Task: estimate the DFT-r2SCAN result for Ti6NbIn3 (space group P21/m).
Answer: ⟨q_Bader⟩(Ti) 0.75 e, ⟨q_Bader⟩(Nb) -0.99 e and ⟨q_Bader⟩(In) -1.17 e

Q: What does DFT-r2SCAN give for intermetallic LaHfPt (space group P4/nmm)?
A: The ⟨q_Bader⟩(La) is 1.21 e, the ⟨q_Bader⟩(Hf) is 1.53 e and the ⟨q_Bader⟩(Pt) is -2.74 e.

Task: estimate the DFT-r2SCAN result for BaPtAu11 (space group C2/m).
Answer: ⟨q_Bader⟩(Ba) 1.42 e, ⟨q_Bader⟩(Pt) -0.22 e and ⟨q_Bader⟩(Au) -0.11 e

Q: What does DFT-r2SCAN give for intermetallic Pd2Cu3 (space group C2/m)?
A: The ⟨q_Bader⟩(Pd) is -0.28 e and the ⟨q_Bader⟩(Cu) is 0.19 e.

Q: What does DFT-r2SCAN give for hexagonal dysprosium(III) hydroxide?
A: The ⟨q_Bader⟩(Dy) is 2.27 e, the ⟨q_Bader⟩(O) is -1.30 e and the ⟨q_Bader⟩(H) is 0.55 e.

Q: What does r2SCAN+rVV10 give for C2H8NO5P (space group P2_1/c)?
A: The ⟨q_Bader⟩(C) is 0.52 e, the ⟨q_Bader⟩(H) is 0.44 e, the ⟨q_Bader⟩(P) is 3.66 e, the ⟨q_Bader⟩(O) is -1.41 e and the ⟨q_Bader⟩(N) is -1.19 e.

Task: estimate the DFT-r2SCAN result for Rb2PtF8 (space group C2/m).
Answer: ⟨q_Bader⟩(Rb) 0.94 e, ⟨q_Bader⟩(Pt) 2.33 e and ⟨q_Bader⟩(F) -0.53 e

Task: estimate the DFT-r2SCAN result for intermetallic Co3Zn5 (space group Cmmm).
Answer: ⟨q_Bader⟩(Co) -0.08 e and ⟨q_Bader⟩(Zn) 0.05 e

Task: estimate the DFT-r2SCAN result for KMg(NH)(NH2) (space group Pnma).
Answer: ⟨q_Bader⟩(K) 0.81 e, ⟨q_Bader⟩(Mg) 1.69 e, ⟨q_Bader⟩(N) -1.67 e and ⟨q_Bader⟩(H) 0.28 e

Task: estimate the DFT-r2SCAN result for intermetallic Y5AuZn4 (space group P4/mmm).
Answer: ⟨q_Bader⟩(Y) 1.54 e, ⟨q_Bader⟩(Au) -1.85 e and ⟨q_Bader⟩(Zn) -1.46 e

Task: estimate the r2SCAN+rVV10 result for lithium thallium technetium bromide (LiTlTcBr6) (space group P-31c).
Answer: ⟨q_Bader⟩(Li) 0.91 e, ⟨q_Bader⟩(Tl) 0.73 e, ⟨q_Bader⟩(Tc) 1.43 e and ⟨q_Bader⟩(Br) -0.51 e

Q: What does DFT-r2SCAN give for Mn2AsP (space group Pmma)?
A: The ⟨q_Bader⟩(Mn) is 0.91 e, the ⟨q_Bader⟩(As) is -0.83 e and the ⟨q_Bader⟩(P) is -0.99 e.

Q: What does DFT-r2SCAN give for intermetallic Ca2Mg3Au2Al (space group Cm)?
A: The ⟨q_Bader⟩(Ca) is 1.35 e, the ⟨q_Bader⟩(Mg) is 1.10 e, the ⟨q_Bader⟩(Au) is -3.16 e and the ⟨q_Bader⟩(Al) is 0.33 e.

Q: What does r2SCAN+rVV10 give for K2NaAcBr6 (space group P21/c)?
A: The ⟨q_Bader⟩(K) is 0.86 e, the ⟨q_Bader⟩(Na) is 0.88 e, the ⟨q_Bader⟩(Ac) is 2.16 e and the ⟨q_Bader⟩(Br) is -0.79 e.

Q: What does DFT-r2SCAN give for intermetallic ScPdAu (space group Cmcm)?
A: The ⟨q_Bader⟩(Sc) is 1.70 e, the ⟨q_Bader⟩(Pd) is -0.54 e and the ⟨q_Bader⟩(Au) is -1.16 e.

Task: estimate the r2SCAN+rVV10 result for Sr8ON4 (space group F-43m).
Answer: ⟨q_Bader⟩(Sr) 1.29 e, ⟨q_Bader⟩(O) -1.61 e and ⟨q_Bader⟩(N) -2.00 e

Task: estimate the DFT-r2SCAN result for vanadium platinum germanide (VPt5Ge) (space group P4/mmm).
Answer: ⟨q_Bader⟩(V) 1.46 e, ⟨q_Bader⟩(Pt) -0.45 e and ⟨q_Bader⟩(Ge) 0.77 e

Task: estimate the r2SCAN+rVV10 result for C6H6Li2O6 (space group C2/m).
Answer: ⟨q_Bader⟩(Li) 0.90 e, ⟨q_Bader⟩(H) 0.44 e, ⟨q_Bader⟩(C) 0.54 e and ⟨q_Bader⟩(O) -1.28 e

Q: What does r2SCAN+rVV10 give for calcium silver bromide (CaAgBr4) (space group P2_1/c)?
A: The ⟨q_Bader⟩(Ag) is 0.66 e, the ⟨q_Bader⟩(Ca) is 1.56 e and the ⟨q_Bader⟩(Br) is -0.55 e.

Q: What does DFT-r2SCAN give for Ca3Ir2As4 (space group C2/m)?
A: The ⟨q_Bader⟩(Ca) is 1.42 e, the ⟨q_Bader⟩(Ir) is -0.71 e and the ⟨q_Bader⟩(As) is -0.71 e.

Task: estimate the DFT-r2SCAN result for intermetallic Y4CoIr (space group C2/c).
Answer: ⟨q_Bader⟩(Y) 1.31 e, ⟨q_Bader⟩(Co) -2.19 e and ⟨q_Bader⟩(Ir) -3.04 e

Task: estimate the DFT-r2SCAN result for MnV4Se8 (space group F-43m).
Answer: ⟨q_Bader⟩(Mn) 1.12 e, ⟨q_Bader⟩(V) 1.40 e and ⟨q_Bader⟩(Se) -0.84 e

Q: What does r2SCAN+U+rVV10 give for iron chloride (Fe2Cl13) (space group P-1)?
A: The ⟨q_Bader⟩(Fe) is 1.60 e and the ⟨q_Bader⟩(Cl) is -0.25 e.

Task: estimate the DFT-r2SCAN result for BaSrP2O7 (space group Pnma).
Answer: ⟨q_Bader⟩(Ba) 1.70 e, ⟨q_Bader⟩(Sr) 1.70 e, ⟨q_Bader⟩(P) 3.86 e and ⟨q_Bader⟩(O) -1.59 e